Calculated properties

| formula | space group | system | method | remark | highest-frequency Γ mode without LO–TO splitting [cm^-1] | experiment |
|---|---|---|---|---|---|---|
| L12-ordered Cu3Ag | - | +2% biaxial strain parallel to (001) | EAM (force field) | without LO-TO splitting | 232 | - |
| orthorhombic HfZrN | Cmmm | - | DFT (r2SCAN) | without LO-TO splitting | 554 | - |
| tetragonal Ti2CN | P4/mmm | - | DFT (PBEsol) | without LO-TO splitting | 609 | - |
| tetragonal CdHgBr2I2 | P-4m2 | +3% biaxial strain parallel to (001) | PBE+D3(BJ) | without LO-TO splitting | 160 | - |
| AlPO4 | I-4 | +2% biaxial strain in the (001) plane, other dimensions held | DFT (r2SCAN) | without LO-TO splitting | 1129 | - |
| cubic Mg3ZnN | Pm-3m | - | BLYP | without LO-TO splitting | 486 | - |
| trigonal SiH | P-3m1 | -3% biaxial strain parallel to (0001) | rev-vdW-DF2 | without LO-TO splitting | 2126 | - |
| sulvanite-type Cu3TaTe4 | - | - | DFT (PBEsol) | without LO-TO splitting | 225 | - |
| trigonal Al2BN3 | P3m1 | - | DFT (PBEsol) | without LO-TO splitting | 1161 | - |
| tetragonal In2AsBi | P-4m2 | - | DFT (r2SCAN) | without LO-TO splitting | 143 | - |
| monoclinic GeSn2N4 | P21/m | - | MACE-MPA-0 (machine-learned potential) | without LO-TO splitting | 747 | - |
| cubic TlPbBr3 | Pm-3m | - | DFT (PBEsol) | without LO-TO splitting | 110 | - |
| monoclinic Sr2HfSnO6 | C2/m | - | MACE-MPA-0 (machine-learned potential) | without LO-TO splitting | 734 | - |
| cubic Cu4Zn4AsP3 | P-43m | - | SevenNet-0 (machine-learned potential) | without LO-TO splitting | 272 | - |
| tetragonal CaAl2HfO6 | P4/mmm | - | MACE-MPA-0 (machine-learned potential) | without LO-TO splitting | 821 | - |
| tetragonal SnSi3Ge4 | P-4m2 | +1.6% axial strain along [001] at fixed cross-section | DFT (r2SCAN) | without LO-TO splitting | 393 | - |
| orthorhombic CsAgO | Cmcm | - | DFT (PBEsol) | without LO-TO splitting | 520 | - |
| HfTi2MoSi4 | Pmmm | - | PET-OMAD-S (machine-learned potential) | without LO-TO splitting | 388 | - |
| rhombohedral InGaPSb | R3m | biaxially strained by +1.5% in the (0001) plane, cell otherwise fixed | MACE-MPA-0 (machine-learned potential) | without LO-TO splitting | 309 | - |
| AlB2-type VB2 | P6/mmm | -2% biaxial strain parallel to (0001) | MACE-MPA-0 (machine-learned potential) | without LO-TO splitting | 963 | - |
| monoclinic Hf3TiN2 | Cc | - | PET-OMat-S (machine-learned potential) | without LO-TO splitting | 563 | - |
| Sn2PbSi5 | Cmm2 | - | MACE-MPA-0 (machine-learned potential) | without LO-TO splitting | 370 | - |
| wurtzite CdSe | P63mc | -2.4% biaxial strain in the (0001) plane | PET-OMAD-S (machine-learned potential) | without LO-TO splitting | 190 | - |
| cubic KNbO3 | - | - | DFT (PBE) | without LO-TO splitting | 467 | highest zone-centre phonon 815 cm⁻¹ (cubic, 1180 K, LO3 mode, IR reflectance) |